According to r²SCAN+D4, orthorhombic arsenic dioxide (space group Pnma) has a shear modulus of 22 GPa and a modulus of elasticity of 56 GPa.